First-principles data

Calculations on seligmannite PbCuAsS3 with PBE (remark: of the electrons alone, at long wavelengths) yield an index of refraction (n) of 3.04 and an optical anisotropy Δn of 0.117.